Computed values

4H-SiC, Ba_{C}, 4H phase, h site of the C sublattice, +2 charge state, spin moment 2 μB, excluding scattering by free carriers, isotropic average by r²SCAN + T-matrix and Boltzmann transport (remark: this method missed its lab check on dopants that give free carriers; the defect's scattering is probably a little low; leaves out scattering by the defect's spin or reorientation) => lattice contribution to the thermal conductivity at 300 K with 1 × 10¹⁷ defects per cm³ 425 W m-1 K-1, kL (300 K, defect conc. 1e18 cm⁻³) 404 W m-1 K-1, phonon thermal conductivity at 300 K and a defect density of 1 × 10¹⁹ cm⁻³ 311 W m-1 K-1, lattice thermal conductivity (LTC) with 1 × 10^20 defects/cm^3 at T = 300 K 130 W m-1 K-1
ZnInGaO4 (R3m), Co_{In}, ordered cell, defect charge +1, 1 unpaired e⁻, free-carrier scattering omitted, nd = 1e20 cm⁻³, isotropic average by r²SCAN + T-matrix and Boltzmann transport (remark: this method missed its lab check on dopants that give free carriers; the defect's scattering is probably a little low; leaves out scattering by the defect's spin or reorientation; the change in the bonds probably reaches beyond the atoms calculated; the real, disordered material conducts heat much less well) => kL (T = 300 K, boundary scattering length 20 nm) 5.19 W m-1 K-1, kL (T = 300 K, boundary scattering length 100 nm) 9.02 W m-1 K-1, kL (T = 300 K, boundary scattering length 1000 nm) 15.1 W m-1 K-1